Simulation summary

Calculations on a short-circuited MoN(0001)/GaN(0001)/MoN(0001) capacitor with a wurtzite film and Mo-terminated electrodes (8 cation planes thick, NiAs-type MoN strained to fit the film, single domain) with HSE06 band edges on the r2SCAN+rVV10 line-up (remark: this method missed its lab check; an interface reacted; carriers spilled into the film in r2SCAN+rVV10, so barriers and fields reflect a pinned band edge, not the interface; in GaN, electron barriers came out too high and hole barriers too low) yield an electron barrier (interface that the polarization points away from) of 0.20 eV, an electron barrier (interface that the polarization points toward) of 0.79 eV, a hole barrier (interface that the polarization points away from) of 3.03 eV and a hole barrier (interface that the polarization points toward) of 2.44 eV. With r2SCAN meta-GGA, we obtain for Co at the Σ9 (221)[1-10] symmetric tilt grain boundary in fcc Rh (substituting for Rh 0.6 Å from the boundary plane, one solute atom per 0.87 nm²) (remark: this method missed its lab check) a segregation energy from a substitutional site in bulk Rh (negative if bound) of -0.09 eV. With DFT-LDA, we obtain for polar orthorhombic (Pca21) HfO2 with In on 12.5% of the cation sites and Nb on 12.5% of the cation sites (stress-free, one quasi-random Hf24In4Nb4O64 cell, uniform polarization reversal with oxygen crossing the cation planes, through Pbcm) (remark: not checked against measurements) a switching barrier of 145.2 meV per formula unit, an energy of the reversed state relative to the start, with the dopants left in place of 2.5 meV per formula unit and a spontaneous polarization (half the charge switched along c) of 67.5 μC/cm². With RPBE ΔSCF on r2SCAN+rVV10 geometries, we obtain for an F atom (in C4F5; bonded to C; F-C 1.39 Å; one of 3 alike) of reacted hexafluorobutadiene (split into F (on Ru) and C4F5 (on O and Ru)) on Ru(0001) slab with an ordered (2×2) overlayer of O adatoms in threefold hcp positions (¼ monolayer) (adsorbed at a surface density of 0.99 × 10¹⁴ per cm²) (remark: its lab check passed, but had no case like this; other products may be lower) a core-level F 1s binding energy (from the Fermi level, calibrated to one measured line) of 685.24 eV. With LAK on r2SCAN geometries, we obtain for an O atom (bonded to 1 Ga and 2 Zn; 2.54 Å from the defect) at interstitial H (charge -1; as H on metal; nearest metals Zn at 1.7 Å, Zn at 1.7 Å, Zn at 2.6 Å, Ga at 2.6 Å and Zn at 3.4 Å) in amorphous oxide of Ga and Zn in the atomic ratio 1:2 (remark: such values missed their lab check; a learned potential made the glass; usually not the lowest form at this charge) a quadrupole coupling C_Q of ¹⁷O of 5.27 MHz. With r2SCAN-D4//ωB97X-D3(BJ), we obtain for the gas-phase dissociative ionization e⁻ + SnMe3(NSi2H6) → SnMe3 + NSi2H6⁺ (rearranged) + 2 e⁻ (remark: not checked against measurements) a thermochemical threshold energy at 0 K of 9.50 eV. With LC-ωPBE-D3(BJ)/SMD//B3LYP-D4, we obtain for the aqueous cleavage of the Si-N bond of SiF3-NHSiH3 (a cluster model of silicon nitride) by H2F3⁻ (3 further explicit waters, etchant at 1 mol/L, associative path) (remark: this method missed its lab check) a Gibbs energy of the reactant complex relative to the separated reactants (25 °C) of 26.4 kJ/mol, a Gibbs energy of the first transition state relative to the separated reactants (Si-F forms and H transfer, 25 °C) of 33.3 kJ/mol, a Gibbs energy of the first intermediate relative to the separated reactants (adduct, 25 °C) of -16.2 kJ/mol, a Gibbs energy of the second transition state relative to the separated reactants (H transfer, 25 °C) of -1.2 kJ/mol, a Gibbs energy of the second intermediate relative to the separated reactants (adduct, 25 °C) of -18.4 kJ/mol and a Gibbs energy of the third transition state relative to the separated reactants (Si-O forms, 25 °C) of -9.1 kJ/mol. Calculations on a Sc atom occupying a Hf lattice site ($\mathrm{Sc_{Hf}}$) in baddeleyite-type HfO$_2$ (charge 0, spin 1/2, about C1 symmetry, nucleus: O with 3 Hf at 2.04 to 2.19 Å, 2.7 Å from the atom with the most spin) with r2SCAN on HSE06 geometries (remark: a lower, rearranged state exists; in a test radical the isotropic part was over 25% off the all-electron value) yield an isotropic ¹⁷O hyperfine coupling a of -13.7 MHz and an axial ¹⁷O hyperfine coupling b (A∥ = a + 2b) of -12.1 MHz. Calculations on an In atom (bonded to 6 O; 2.51 Å from the defect) at interstitial H (charge -1; as a hydroxyl; nearest metals Zn at 2.4 Å, Zn at 2.5 Å, In at 2.5 Å, In at 2.6 Å and In at 2.7 Å) in amorphous oxide of In and Zn in the atomic ratio 1:1 with HSE06 on r2SCAN geometries (remark: such values missed their lab check, which had only other elements; a learned potential made the glass; it may ionize in a larger cell; metals trap two of the electrons, and in HSE06 such forms are almost never as stable as charge +1; includes a lasting rearrangement of the glass) yield a quadrupole coupling C_Q of ¹¹⁵In of 214 MHz. With r2SCAN meta-GGA, we obtain for a Pt atom occupying a Ti lattice site ($\mathrm{Pt_{Ti}}$) in Ti$_2$N (space group P4$_2$/mnm) a magnetic moment of Pt of 0.0 μB, a relaxation volume of 1.6 Å³, a shortest Pt-N distance of 2.12 Å and a shortest Pt-Ti distance of 2.70 Å. With rev-vdW-DF2//r2SCAN+rVV10, we obtain for the reaction MoCl5 → MoCl4* + Cl* at a full inhibitor layer of trimethoxy(phenyl)silane (bound by SiPh(OMe)3 → SiC8H11O2* + CH3O*; 1.1 per nm²), less one molecule per cell, on clean (100)-oriented TiN surface (simulation cell cross-section 1.78 nm²) (remark: not checked against measurements) a transition-state energy (relative to the separated reactants) of -5.44 eV, an activation barrier (from the adsorbed state) of 0.78 eV, a shift of the transition-state energy by the inhibitor (inhibited less uninhibited surface, each at its best site) of -0.61 eV and a reaction energy (from the separated reactants to the adsorbed products) of -6.46 eV. With r2SCAN with semicore states, we obtain for a Zn atom (bonded to 5 O at 1.92 to 2.28 Å) in amorphous multicomponent oxide with In, Ga and Zn cations in a mole ratio of 3:1:1 (sample 1, generated by quenching, no defect introduced) (remark: such values missed their lab check; a learned potential made the glass) a quadrupole coupling C_Q of ⁶⁷Zn of -22.3 MHz. With LAK ΔSCF on r2SCAN geometries, we obtain for an In atom (neighbours O at 2.16, 2.16, 2.22 and 2.34 Å; H at 1.74 Å; nearest metal In at 3.15 Å; 1.74 Å from the defect) at an O vacancy holding one H (charge +1; as H on metal; the missing O was bonded to 1 In and 2 Ga; nearest metals In at 1.9 Å, Ga at 2.4 Å, Ga at 2.7 Å, Zn at 3.2 Å and Zn at 3.3 Å) in amorphous multicomponent oxide with In, Ga and Zn cations in a mole ratio of 2:1:1 (remark: not checked against measurements; a learned potential made the glass; without the cell's charged background, about 0.2 eV higher per unit of positive charge) a core-level In 3d binding-energy shift (relative to its element's mean in the defect-free film) of 0.05 eV. Calculations on a C atom (bonded to 3 H and Al; C-Al 2.03 Å) of intact adsorbed AlMe3 on bare a-InGaZnO$_4$ surface (adsorbed at a surface density of 0.86 × 10¹⁴ per cm²) with PBEsol ΔSCF on r2SCAN+rVV10 geometries (remark: not checked against measurements; one small patch, and a learned potential made the glass; at best metastable, as a reacted form is lower) yield a core-level C 1s binding-energy shift (relative to C bonded to 3 H and Al in gaseous AlMe3) of 0.06 eV. With ωB97X-D3(BJ), we obtain for the gas-phase TS connecting the reactants WF$_6$ and cyclo[OSiH$_2$OSiH$_2$] with the product W(OSiH$_2$OSiH$_2$F)F$_5$ (singlet path; second reactant: a molecular model of a siloxane ring of two Si; surface modeled: silica) a W-F distance (breaking bond) of 2.16 Å, a W-F Mayer bond order (breaking bond) of 0.42, a Si-O distance (breaking bond) of 1.90 Å, a Si-O Mayer bond order (breaking bond) of 0.57, a W-O distance (forming bond) of 2.01 Å and a W-O Mayer bond order (forming bond) of 0.70. With r2SCAN meta-GGA, we obtain for titanium-doped ZrO$_2$, antipolar orthorhombic phase (Pbca), dopant concentration 6.25% of cation sites (film constrained in plane to the (001) net of the polar phase, biaxially strained by 0%, own lowest-energy orientation, alloy modeled by one Zr$_{30}$Ti$_2$O$_{64}$ SQS) (remark: not checked against measurements) an energy relative to the polar Pca21 film of -2.1 meV per formula unit. Calculations on Al diffusion via vacancies in MoP (space group P$\bar{6}$m2) (on the Mo sublattice, in a pair with one Mo vacancy) with r2SCAN meta-GGA (remark: not checked against measurements; a structure wasn't relaxed in its final electronic state) yield a solute-vacancy binding energy (positive if they attract) of 0.23 eV. With r2SCAN on HSE06 geometries, we obtain for the Al-B pair ($\mathrm{Al_{Si}}$–$\mathrm{B_{Si}}$) in α-quartz SiO$_2$ (space group P3$_2$21) (charge -1, spin 1/2, about C1 symmetry, nucleus: Si with 4 O at 1.60 to 1.62 Å, 3.61 Å from the atom with the most spin) (remark: HSE06, which gave the structure, may spread the hole too far; the isotropic part lacks core polarization) an isotropic ²⁹Si hyperfine coupling a of 3.77 MHz and an axial ²⁹Si hyperfine coupling b (A∥ = a + 2b) of -0.67 MHz. With LAK on r2SCAN geometries, we obtain for an O atom (bonded to 1 In and 3 Zn; 3.05 Å from the defect) (the higher in coupling of 2 such) at an O vacancy (charge 0; the missing O was bonded to 1 In and 3 Zn; nearest metals Zn at 1.4 Å, Zn at 1.8 Å, In at 2.0 Å, Zn at 2.5 Å and Zn at 3.1 Å) in amorphous oxide of In and Zn in the atomic ratio 1:3 (remark: such values missed their lab check; a learned potential made the glass; the structure isn't a minimum in HSE06) a quadrupole coupling C_Q of ¹⁷O of 2.04 MHz. With HSE06 hybrid DFT, we obtain for a Pd atom occupying a Si lattice site ($\mathrm{Pd_{Si}}$) in zinc-blende Si$_{0.5}$Ge$_{0.5}$ (alloy with ordered site occupancy, spin-only moment 1 μ_B at charge state +1, 0 μ_B at charge state 0) (remark: the same atoms are lower as another defect; the spin is unsure; such values missed their lab check) a relaxation energy (charge +1, from the geometry of charge 0) of 0.13 eV, a Huang Rhys factor (charge +1, from the geometry of charge 0) of 9.4, an effective phonon energy (charge +1, along the +1/0 configuration coordinate) of 13 meV, a relaxation energy (charge 0, from the geometry of charge +1) of 0.13 eV, a Huang Rhys factor (charge 0, from the geometry of charge +1) of 9.7 and an effective phonon energy (charge 0, along the +1/0 configuration coordinate) of 14 meV. Calculations on the etch step (*Si)Si(OH)3 + H2O(g) → *SiH + Si(OH)4(g) (H2O breaking the last Si-Si back bond) on Si(111) terminated with one H per outermost Si atom (1.15 nm^2 surface supercell) with HSE06-D3(BJ)//r2SCAN+rVV10 (remark: not checked against measurements; the reference surface relaxed to a lower form) yield an adsorption energy before reaction (negative if bound) of -0.46 eV, a reaction energy (from the separated reactants to the separated products) of -0.62 eV, a reaction energy (from the separated reactants to the adsorbed products, before desorption) of -0.94 eV and a desorption energy of the gaseous product of 0.32 eV. With transition-state theory on optB88-vdW//r2SCAN+rVV10, we obtain for Mo(CO)6 adsorbed on a full inhibitor layer of pivalic acid (bound by tBuCOOH + NH2* → C5H9O2* + NH3; 3.4 per nm²), less one molecule per cell, on a-Si$_3$N$_4$ with an areal density of 4.3 per nm² for NH$_2$ and 4.3 per nm² for NH (cell footprint 1.16 nm², gas pressure set to 10 Pa) (remark: not checked against measurements; one patch of a glass that a learned potential made; the slab has a lower form; with estimated vibrations) a log10 of the equilibrium fractional coverage by the intact molecule, ignoring reactions (250 °C) of -5.5. With optB88-vdW//rev-vdW-DF2, we obtain for the reaction IrCl* → Ir* + Cl* on Ir(111) precovered with 16.5 Si per nm² (1.03 nm² cell) (remark: the same calculation in rev-vdW-DF2 missed its lab check on clean surfaces' barriers; the surface itself rearranges; the layer has a lower arrangement that the search missed; the saddle has no imaginary mode on a rigid slab; counts from the reactant's rearranged layer; the top may be too high, as its layer is in a higher form than the reactant's; the layer is metastable) a reverse activation barrier from the separately adsorbed products of 1.24 eV. With ωB97M-V/SMD//B3LYP-D4 with no outer waters, we obtain for aqueous [P(OH)4]⁺ (tetrahedral, singlet) a Wiberg bond order from P to hydroxide of 0.87. With r2SCAN+rVV10, we obtain for Ca-doped tetragonal (P42/nmc) ZrO$_2$ with Ca on 6.25% of cation sites and compensating vacancies on 3.12% of O sites (film constrained in plane to the (111) net of the polar phase, biaxially strained by -2%, own lowest-energy orientation, alloy modeled by one Zr$_{30}$Ca$_2$O$_{62}$ SQS) (remark: the tetragonal cell is distorted, and is tetragonal only on average) a density of 5.899 g/cm³ and an effective polar phonon frequency of 251 cm-1. With transition-state theory on rev-vdW-DF2//r2SCAN+rVV10, we obtain for the reaction Mo(NtBu)2(NMe2)2 → Mo(NtBu)2(NMe2)* + NMe2* (Mo(NtBu)2(NMe2)2 = bis(tert-butylimido)bis(dimethylamido)molybdenum) at a full inhibitor layer of trimethoxy(propyl)silane (bound by Si(nPr)(OMe)3 → SiC5H13O2* + CH2O* + ½ H2; 2.0 per nm²), less one molecule per cell, on clean molybdenum (110) surface (cell footprint 1.54 nm², gas pressure set to 10 Pa) (remark: not checked against measurements; from a constrained structure, not a true saddle; the inhibitors move aside, over an unknown barrier; the top may be a constrained point on the way into the layer; with estimated vibrations) a log10 of the net rate per site in s⁻¹, ignoring competing reactions (150 °C) of -21.0, a log10 of the net rate per site in s⁻¹, ignoring competing reactions (250 °C) of -18.1 and a log10 of the net rate per site in s⁻¹, ignoring competing reactions (350 °C) of -16.2. With PBE0-D3(BJ)//ωB97X-D3(BJ), we obtain for gaseous Fe(NO)2⁺ (doublet, cation of: dinitrosyliron) (remark: the quartet is spin-contaminated, so the true gap may differ much) an electronic energy of the quartet relative to the doublet of 0.67 eV. Calculations on Cl substituting for Mo at the (211) twin boundary in C11b MoSi2 (substituting for Mo 1.5 Å from the boundary plane, one solute atom per 0.85 nm²) with r2SCAN meta-GGA (remark: not checked against measurements; the solute relaxes over 1 Å off that site) yield a segregation energy from a substitutional site in bulk MoSi2 (negative if bound) of -2.58 eV. With B2GP-PLYP-D3(BJ)//ωB97X-D3(BJ), we obtain for the gas-phase dissociation YCl3(SMe2) → YCl3 + Me2S (remark: not checked against measurements) a bond dissociation energy at 0 K of 1.40 eV. Calculations on a C atom (bonded to 3 H and C) of intact adsorbed EtSH on bare Ge(100), with buckled dimers (p(2×2)) (coverage 0.78 per nm²) with r2SCAN on r2SCAN+rVV10 geometries yield a Bader charge of C (ground state) of 0.02 e, a Bader charge of C (with the core hole, counting its charge) of -1.10 e and an adsorbate's gain of Bader electrons with the core hole (which overstates the charge transfer) of 0.21. Calculations on Ir(CO)$_3$* → Ir(CO)$_2$* + CO* over the Si-terminated (011) facet of IrSi (b < a < c) with harmonic transition-state theory on optB88-vdW//rev-vdW-DF2 (remark: the same calculation in rev-vdW-DF2 missed its lab check on barriers) yield a log10 of the forward rate constant in s⁻¹ (200 °C) of 8.3, a log10 of the forward rate constant in s⁻¹ (300 °C) of 9.2, a log10 of the forward rate constant in s⁻¹ (400 °C) of 9.8 and a log10 of the backward rate constant in s⁻¹ (300 °C, per site at unit coverages) of 3.5. With CCSD(T)//ωB97X-D3(BJ), we obtain for electron-impact ion-pair formation from gas-phase TiHF$_2$ giving TiHF⁺ and F⁻ (remark: not checked against measurements) a thermochemical threshold energy at 0 K of 10.82 eV.